First-principles data

According to HSE06, a regular Si-Si bond with an added H atom near the SiO2/Si0.75Ge0.25(001) interface, Si0.75Ge0.25 strained to Si (1.6 Å into the Si0.75Ge0.25 from interface 1) (remark: one site in one model; its depth differs with its charge; this method missed its lab check) has a transition level above valence band of Si0.75Ge0.25 (+1/-1) of 0.59 eV.